{"compound": "4H-ZnS", "method": "Boltzmann equation in r2SCAN", "off-diagonal fraction κOD/κL at 300 K (BTE, r2SCAN) [%]": 0.52, "lattice thermal conductivity anisotropy ratio κ_max/κ_min at 300 K (BTE, r2SCAN)": 1.04, "lattice contribution to the thermal conductivity along the least conducting axis at 300 K, calculated by solving the BTE with the r²SCAN functional [W/mK]": 30.18, "⟨Γ/ω⟩ (phonon BTE, r2SCAN, 300 K) [%]": 1.83, "average lattice thermal conductivity at 300 K from the Boltzmann transport equation with r2SCAN [W/mK]": 30.96, "isotropically averaged lattice contribution to the thermal conductivity for a crystallite size of 20 nm at 300 K (DFT, r2SCAN) [W/mK]": 3.87, "lab value": "ZnS (phase not stated): thermal conductivity 27 W/(m K) (polycrystal, CVD, multispectral grade)"}
{"compound": "Zn₃Mo₃N", "space_group": "Fd3̄m", "method": "HSE06", "phonon mean-free-path at a normalised accumulated thermal conductivity of 0.5 at 300 K (Peierls–Boltzmann equation, HSE06) [nm]": 46.6, "4-phonon scattering normalised by total scattering for heat-transporting modes at 300 K (phonon Boltzmann equation, HSE06 hybrid DFT) [%]": 4.9}
{"compound": "In₂Mg₂Se₄S", "space_group": "P3̄m1", "method": "DD-r2SCANH with spin-orbit coupling", "energy by which the lowest direct gap exceeds the band gap with the DD-r2SCANH functional [eV]": 0.00}
{"compound": "magnesite (MgCO₃)", "method": "r2SCAN+U", "net magnetic moment μ [Bohr magnetons per atom]": 0.00}
{"compound": "Mg₂Si₂As₃P", "space_group": "C2", "method": "BSE on r2SCAN", "phosphorus K-edge XANES linear dichroic signal [Mb]": 0.32, "energy of the first P K-edge peak below the conduction band minimum (BSE) [eV]": -0.2}
{"compound": "AlAgTeS", "space_group": "Cc", "method": "DD-RSH-CAM with spin-orbit coupling", "offset of the lowest direct gap above the band gap calculated with DD-RSH-CAM [eV]": 0.00}
{"compound": "TlSbP₂S₆", "space_group": "P2₁", "method": "HSE06, with r2SCAN's spin-orbit correction", "computed absorber energy bandgap (Eg) in the photodiode [eV]": 2.55}
{"compound": "NbPd7", "space_group": "I4/mmm", "method": "r2SCAN", "λep⟨(ħω)²⟩ in r²SCAN, including any correction for spin–orbit coupling [meV²]": 40, "logarithmic moment ω_log of the Eliashberg spectral function at the r2SCAN level, after any spin-orbit correction [meV]": 15.1}
{"compound": "In₃Pd₂", "space_group": "P3̄m1", "system": "(112̄0) surface", "method": "r2SCAN+rVV10", "work function φ [eV]": 4.54}
{"compound": "Fe4Zn", "space_group": "R-3m", "system": "(10-10) surface", "method": "r2SCAN", "work function φ [eV]": 4.16}
{"compound": "scheelite-type TcRbO₄", "method": "HSE06", "computed minimum direct band gap [eV]": 4.93, "bandgap calculated with spin–orbit coupling (SOC) [eV]": 4.93}
{"compound": "NbCrBa₂O₆", "space_group": "P6₃/mmc", "method": "r2SCAN", "density ρ [g/cc]": 6.37, "ΔE vs. competing phases [meV per atom]": -64, "cohesive energy per atom [eV per atom]": 6.16}